1. Ba3Pb(SO4)4 (space group Pm): r²SCAN mean Bader charge (Ba) 1.72 e, mean Bader charge (Pb) 1.62 e, mean Bader charge (S) 4.06 e, mean Bader charge (O) -1.44 e
2. Dy (space group R-3m): r²SCAN elastic constant (C11) 82.4 GPa, elastic constant (C12) 25.4 GPa, elastic constant (C13) 16.9 GPa, elastic constant (C33) 87.6 GPa, elastic constant (C44) 25.4 GPa, elastic constant (C14) 4.8 GPa
3. RbIn3Br6 (space group P21/c): r2SCAN+rVV10 nearest neighbours (In–Br) 2.68 Å, nearest neighbours (Rb–Br) 3.35 Å
4. Rb3Mn2O8 (space group R-3m): r2SCAN+U volume 17.2 Å³ per atom